Calculated properties

formula, symmetry, functional, remark, result
Ta2CuO6, #44, r2SCAN+U, -, E_above_hull 67 meV atom⁻¹; calculated density 7.97 g cm⁻³; spin-orbit-corrected formation energy per atom -2.603 eV/atom
TlAgFeBr4, I-4, r2SCAN+U+rVV10, -, opposite-spin valence band edge below the VBM 0.06 eV; fully spin-polarised energy range at the bottom of the conduction band 1.11 eV
AgLaSrTe2S, #63, r2SCAN+rVV10, -, cell volume per atom 29.3 A^3/atom
Tl3PmDy2Se6, C2/m, HSE06, 4f levels left out, theoretical smallest direct gap 2.18 eV; bandgap calculated with spin–orbit coupling (SOC) 1.66 eV; theoretical direct band gap with SOC 1.99 eV
ZnPd8La3, #160, r2SCAN, -, cell volume per atom 19.4 A^3/atom
Ca2SbSe, #12, r2SCAN+rVV10, -, optical reflectivity R at 450 nm 18 %; optical reflectivity R at 550 nm 25 %; optical reflectivity R at 633 nm 38 %; optical reflectivity R at 650 nm 40 %
CoRa3O5, #140, r2SCAN+U shifted to the HSE06 gap, -, n_∞ 2.07; electronic dielectric constant 4.30; index of refraction n for 589 nm light 2.23; optical birefringence (λ → ∞) 0.038; optical birefringence at 589 nm 0.081; energy at which direct absorption first reaches 1 per micrometre 2.24 eV
SrPd3Ga4, P4/mmm, r2SCAN, -, imaginary part of the interband dielectric function at 0.5 eV 80; imaginary part of the interband dielectric function at 0.75 eV 42; imaginary part of the interband dielectric function at 1 eV 29; imaginary part of the interband dielectric function at 1.25 eV 27; imaginary part of the interband dielectric function at 1.5 eV 23; imaginary part of the interband dielectric function at 2 eV 13